First-principles data

crystal & space group & functional & average nearest-neighbor distance around Al (CN = 9) [Å] \\
\hline
LuTi2AlGa3 & Fmm2 & r²SCAN & 2.781 \\